DFT results

1. one F atom replacing one O atom in a-InGaZnO4 cooled at a rate of 270 K ps⁻¹, at an O site originally bonded to Zn at 1.93 Å, In at 2.06 Å, In at 2.13 Å: HSE06 (remark: a learned potential made the glass; not checked against measurements; one site in one model) E_CBM - E(+/−) -1.08 eV
2. F-for-O substitution in amorphous Ga-Zn oxide with 2 Ga to every 1 Zn, at an O site originally bonded to Ga at 1.82 Å, Ga at 1.84 Å, Zn at 1.95 Å: HSE06 (relaxed in HSE06) (remark: a learned potential made the glass; not checked against measurements; one site in one model; includes a lasting rearrangement of the glass) E_CBM - E(+/−) -0.35 eV
3. nitrogen substituting for oxygen in amorphous indium gallium zinc oxide (In:Ga:Zn = 1:1:4), at an O site originally bonded to Zn at 1.97 Å, Zn at 1.97 Å, In at 2.08 Å, In at 2.48 Å: HSE06 (remark: a learned potential made the glass; not checked against measurements, and a related check on crystals missed; a single hole may be bound too weakly; one site in one model) E_CBM - E(+/0) 0.52 eV, E_CBM - E(0/−) 0.85 eV, E(+/0) - E_VBM 1.83 eV, E(0/−) - E_VBM 1.51 eV
4. F on O's site in amorphous In-Ga oxide (In:Ga = 3:1), at an O site originally bonded to Ga at 1.85 Å, In at 2.17 Å, In at 2.31 Å, In at 2.32 Å: DD-PBE0 (remark: a learned potential made the glass; not checked against measurements; one site in one model; includes a lasting rearrangement of the glass) E_CBM - E(+/−) -1.25 eV
5. nitrogen substituting for oxygen in amorphous indium gallium zinc oxide (In:Ga:Zn = 1:4:1), at an O site originally bonded to Ga at 1.81 Å, Ga at 1.91 Å, In at 2.12 Å: DD-PBE0 (remark: a learned potential made the glass; not checked against measurements, and a related check on crystals missed; a single hole may be bound too weakly; one site in one model) E_CBM - E(+/0) 1.45 eV, E_CBM - E(0/−) 1.65 eV, E(+/0) - E_VBM 2.46 eV, E(0/−) - E_VBM 2.26 eV
6. amorphous indium gallium zinc oxide (In:Ga:Zn = 5:1:6 in atomic ratio) with interstitial hydrogen, mean over sites: DD-PBE0 (remark: a learned potential made the glass; not checked against measurements) E_CBM − ε(+1/-1) (hydride only for q = -1) -0.74 eV
7. nitrogen substituting for oxygen in amorphous indium gallium zinc oxide (In:Ga:Zn = 3:2:1), at an O site originally bonded to Ga at 1.88 Å, Ga at 1.89 Å, In at 2.25 Å, In at 2.29 Å: r²SCAN (remark: a learned potential made the glass; not checked against measurements, and a related check on crystals missed; a single hole may be bound too weakly; one site in one model) E_CBM - E(+/0) 0.61 eV, E_CBM - E(0/−) 0.62 eV, E(+/0) - E_VBM 0.69 eV, E(0/−) - E_VBM 0.67 eV
8. an interstitial O2 molecule in amorphous Ga-Zn oxide (Ga:Zn = 1:2), at a site beside a void where it rests at charge 0 as a triplet O2 molecule, with O bonded to no metal, and O bonded to Zn at 2.48 Å: HSE06 (remark: a learned potential made the glass; not checked against measurements, and a related check on crystals missed; one site in one model; includes a lasting rearrangement of the glass) E_CBM - E(0/2−) 0.71 eV, E_CBM - E(0/−) 0.73 eV, E_CBM - E(−/2−) 0.68 eV